Ge on In's site near the interface of amorphous HfO2 on amorphous In2O3, 3.1 Å into the amorphous In2O3 from interface 1; DFT (r2SCAN) (remark: one site in one model; a metastable level in HSE06; the glass itself may hold the carrier; includes a wider rearrangement of the stack; involves a charge at which the stack's own anions bond to each other; the same calculation in HSE06 missed its lab check); transition level above valence band of amorphous In2O3 (+3/+2): 1.03 eV